{"formula": "Sn2Ge2SSe7", "sg": "#6", "case": "neutral point defect H_i, 24-atom simulation cell, with respect to the elemental phases", "xc": "HSE06+D3(BJ)", "remark": "doubtful: it includes the strain energy of another functional's geometry", "formation energy [eV]": 0.15}
{"formula": "Mg2HgZn2Te5", "sg": "Imm2", "case": "neutral Te vacancy (next to 2 Hg and 2 Zn), 30-atom cell, from the pure elements", "xc": "r²SCAN+SOC", "remark": "doubtful: it includes the strain energy of another functional's geometry", "formation energy [eV]": 1.87}
{"formula": "MnAsSe4", "case": "two-dimensional crystal", "xc": "DFT (PBEsol)", "work function [eV]": 5.32}
{"formula": "RuCu3Al6", "sg": "#156", "case": "neutral point defect Cu_i, 40-atom simulation cell, with respect to the elemental phases", "xc": "DFT-LDA", "remark": "doubtful: it includes the strain energy of another functional's geometry", "formation energy [eV]": -0.43}